[PET-MAD-S 1.6 (machine-learned potential)] Hf5C4O in R-3m, -3% uniaxial strain along [11-20]: strain energy E_s = 13.07 meV/atom, σ (uniaxial, tension positive) = -11.30 GPa